DFT results

Within r²SCAN, an O atom (bonded to 1 In and 2 Ga; 3.33 Å from the defect) at an O vacancy holding one H (charge +1; as H on metal; the missing O was bonded to 1 In and 2 Ga; nearest metals Ga at 1.9 Å, In at 2.3 Å, Ga at 2.5 Å, Ga at 2.8 Å and Ga at 3.5 Å) in amorphous In-Ga-O with In:Ga = 1:2 (remark: not checked against measurements; a learned potential made the glass; without the cell's charged background, about 0.2 eV higher per unit of positive charge; with the core hole its sign may differ) is found to have an initial-state O 1s binding-energy shift (relative to its element's mean in the defect-free film) of -0.44 eV and an initial-state O 1s binding-energy shift (relative to the same atom without the defect) of 0.06 eV.

An O atom (bonded to 4 In; 2.37 Å from the defect) at an O vacancy holding one H (charge +1; as H on metal; the missing O was bonded to 4 In and 1 Zn; nearest metals Zn at 2.1 Å, In at 2.3 Å, In at 2.3 Å, In at 2.5 Å and In at 2.7 Å) in amorphous In-Zn-O with In:Zn = 2:1 was studied in r²SCAN (remark: not checked against measurements; a learned potential made the glass; without the cell's charged background, about 0.2 eV higher per unit of positive charge; with the core hole its sign may differ), where its initial-state O 1s binding-energy shift (relative to its element's mean in the defect-free film) equals 0.11 eV and its initial-state O 1s binding-energy shift (relative to the same atom without the defect) equals -0.03 eV.